DFT results

| crystal | space group | case | theory | remark | result |
|---|---|---|---|---|---|
| L12 Ni3Fe | Pm-3m | Be substituting for Ni, 1 in 24 | GGA-PBEsol | - | a-axis length 3.482 Å; average of the 12 shortest interatomic distances from the doping site 2.442 Å; ΔV/V (per-atom volumes) -0.536 % |
| Sc-Co-Pd-Zn compound ScCoPdZn | No. 216 | $\mathrm{Ni_{Pd}}$, on 1 of 8 sublattice sites | r²SCAN | - | a-axis length 6.096 Å; average of the 8 shortest interatomic distances from the doping site 2.584 Å; ΔV/V (per-atom volumes) -1.038 % |
| ordered Hf$_{0.4}$Zr$_{0.6}$S$_{1.4}$Se$_{0.6}$ | No. 8 | - | HSE06+D3 | - | a-axis length 22.68 Å; length of lattice vector b 3.678 Å; lattice parameter c 8.846 Å; volumetric mass density 5.053 g/cm^3; mean nearest-neighbour distance 2.565 Å; lattice parameter β (conventional cell) 103.4 deg |
| ThSiSe | No. 139 | - | r²SCAN | - | a-axis length 4.004 Å; lattice parameter c 17.73 Å |
| MgPd4In3 | I4/mmm | Al substituting for Mg, 1 in 4 | r²SCAN | - | a-axis length 4.559 Å; lattice parameter c 13.05 Å; average of the 8 shortest interatomic distances from the doping site 2.689 Å; ΔV/V (per-atom volumes) -0.437 % |
| wolframite-type ScTaO$_{4}$ | - | $\mathrm{Ge_{O}}$ (next to 2 Sc and 1 Ta), on 1 of 16 sublattice sites | GGA-PBEsol | - | a-axis length 4.801 Å; length of lattice vector b 5.912 Å; lattice parameter c 5.159 Å; average of the 3 shortest interatomic distances from the doping site 2.352 Å; ΔV/V (per-atom volumes) 5.382 % |
| yttrium iridium silicide (Y$_{2}$IrSi$_{2}$) | No. 12 | $\mathrm{Rh_{Ir}}$, on 1 of 6 sublattice sites | r²SCAN | - | a-axis length 10.61 Å; length of lattice vector b 4.207 Å; lattice parameter c 10.05 Å; average of the 4 shortest interatomic distances from the doping site 2.471 Å; ΔV/V (per-atom volumes) 0.056 % |
| MnPd2Ga | P4/mmm | Zn substituting for Pd, 1 in 16 | GGA-PBEsol | - | a-axis length 3.954 Å; lattice parameter c 3.622 Å; average of the 12 shortest interatomic distances from the doping site 2.711 Å; ΔV/V (per-atom volumes) -0.370 % |
| ordered Cd$_{0.375}$Zn$_{0.625}$S$_{0.625}$Se$_{0.375}$ | No. 6 | $\mathrm{P_{Se}}$ (next to 3 Cd and 1 Zn), on 1 of 6 sublattice sites | r²SCAN | - | a-axis length 6.896 Å; length of lattice vector b 3.963 Å; lattice parameter c 13.44 Å; average of the 4 shortest interatomic distances from the doping site 2.450 Å; ΔV/V (per-atom volumes) -0.956 % |
| SrZnC$_{2}$N$_{4}$ | No. 11 | - | HSE | - | a-axis length 3.617 Å; length of lattice vector b 6.466 Å; lattice parameter c 10.11 Å |
| rubidium cadmium chloride (Rb$_{4}$CdCl$_{6}$) | No. 167 | $\mathrm{Na_{Rb}}$ (8-fold site), on 1 of 16 sublattice sites | HSE | - | a-axis length 12.59 Å; lattice parameter c 15.73 Å; average of the 8 shortest interatomic distances from the doping site 3.283 Å; ΔV/V (per-atom volumes) -0.824 % |
| Mo-Co compound MoCo$_{5}$ | No. 189 | - | r²SCAN | doubtful | a-axis length 4.374 Å; lattice parameter c 4.101 Å; volumetric mass density 9.547 g/cm^3; mean nearest-neighbour distance 2.486 Å; shortest interatomic distance 2.465 Å |
| Ca2Ag4ZnGa3 | C222 | In substituting for Ga (4-fold site), 1 in 9 | r²SCAN | - | a-axis length 6.075 Å; length of lattice vector b 6.085 Å; lattice parameter c 11.21 Å; average of the 4 shortest interatomic distances from the doping site 2.757 Å; ΔV/V (per-atom volumes) 1.347 % |
| ZrCuAl2 | P4/mmm | Ga substituting for Al, 1 in 16 | r²SCAN | - | a-axis length 4.043 Å; lattice parameter c 3.966 Å; average of the 12 shortest interatomic distances from the doping site 2.852 Å; ΔV/V (per-atom volumes) -0.089 % |
| SrPdCuAsSb | No. 129 | - | r²SCAN | - | a-axis length 4.565 Å; lattice parameter c 10.13 Å; volumetric mass density 7.145 g/cm^3; mean nearest-neighbour distance 2.726 Å; shortest interatomic distance 2.512 Å |
| zirconium tantalum molybdenum carbide (Zr$_{2}$Ta$_{2}$MoC$_{5}$) | No. 12 | - | r²SCAN | - | a-axis length 5.552 Å; length of lattice vector b 3.206 Å; lattice parameter c 13.18 Å |
| Ta-W-Al compound Ta$_{6}$W$_{5}$Al | No. 71 | - | r²SCAN | - | a-axis length 4.549 Å; length of lattice vector b 6.457 Å; lattice parameter c 13.73 Å; volumetric mass density 16.73 g/cm^3; mean nearest-neighbour distance 2.774 Å; shortest interatomic distance 2.761 Å |
| Pd2Au5Zn | Pbam | - | r²SCAN | - | a-axis length 5.737 Å; length of lattice vector b 11.48 Å; lattice parameter c 3.979 Å |
| stannite Cu$_{2}$ZnGeTe$_{4}$ | - | $\mathrm{Ga_{Cu}}$, on 1 of 8 sublattice sites | r²SCAN | - | a-axis length 6.085 Å; lattice parameter c 12.06 Å; average of the 4 shortest interatomic distances from the doping site 2.661 Å; ΔV/V (per-atom volumes) 2.543 % |
| copper germanide (Cu$_{5}$Ge) | No. 155 | - | r²SCAN | - | a-axis length 4.460 Å; lattice parameter c 12.58 Å |
| Mg2HgTe3 | Cc | - | r²SCAN | - | a-axis length 7.955 Å; length of lattice vector b 13.77 Å; lattice parameter c 7.974 Å; lattice parameter β (conventional cell) 109.6 deg |
| TiAl2 | C2/m | Cd substituting for Ti, 1 in 18 | r²SCAN | - | a-axis length 12.08 Å; length of lattice vector b 3.930 Å; lattice parameter c 4.001 Å; average of the 12 shortest interatomic distances from the doping site 2.869 Å; ΔV/V (per-atom volumes) 0.761 % |
| Fe-Co-Pd-Ni compound Fe$_{6}$Co$_{2}$Pd$_{3}$Ni | No. 99 | $\mathrm{Cu_{Co}}$ (site 2 of 2), x_Cu = 12.5% | GGA-PBEsol | - | a-axis length 2.652 Å; lattice parameter c 20.65 Å; average of the 13 shortest interatomic distances from the doping site 2.570 Å; ΔV/V (per-atom volumes) -0.017 % |
| Y-Ru-Ni-Ga compound Y$_{2}$RuNi$_{3}$Ga$_{4}$ | No. 115 | - | r²SCAN | - | a-axis length 4.137 Å; lattice parameter c 9.578 Å |